Simulation summary

V (Im3̄m), carbon hopping between interstitial positions | r2SCAN (remark: this method missed its lab check on diffusivities; run without spin, though r2SCAN would give the crystal moments) | 3D migration energy barrier E_m without zero-point correction: 1.13 eV | migration energy for three-dimensional diffusion including zero-point energy: 1.09 eV
a-InGaO (In:Ga = 1:2), O atom (neighbours Ga at 1.81 Å (which has 4 O), Ga at 1.89 Å (6 O), In at 2.03 Å (5 O); 2.52 Å from the defect) at an O vacancy (charge 0; the missing O was bonded to 2 In and 2 Ga; nearest metals Ga at 1.8 Å, In at 1.8 Å, Ga at 2.2 Å, In at 2.8 Å and Ga at 3.5 Å) | LAK ΔSCF on r2SCAN geometries (remark: not checked against measurements; a learned potential made the glass; includes a lasting rearrangement of the glass) | XPS chemical shift ΔE_b of the O 1s level relative to its mean in the defect-free film: -0.22 eV
polar orthorhombic (Pca21) ZrO2 with La on 6.25% of the cation sites and compensating vacancies on 1.56% of the O sites, (111) film at -3% biaxial strain, one quasi-random Zr30La2O63 cell | r2SCAN+rVV10 | Bader charge of La (average): 2.14 e | Bader charge of Zr (average): 2.68 e | Bader charge of O (average): -1.34 e
isolated Al⁰–Hf⁰ atom pair, lowest state found, φ defined by V(r) = (Z_1Z_2e²/4πε_0r)φ(r) | scalar-relativistic r2SCAN (remark: not checked against measurements; lacks spin-orbit coupling, which matters here) | screening function at r = 0.9 Å: 0.0116 | screening function at r = 1 Å: 0.00842 | screening function at r = 1.1 Å: 0.00608 | screening function at r = 1.2 Å: 0.00433 | screening function at r = 1.3 Å: 0.00307 | screening function at r = 1.4 Å: 0.00217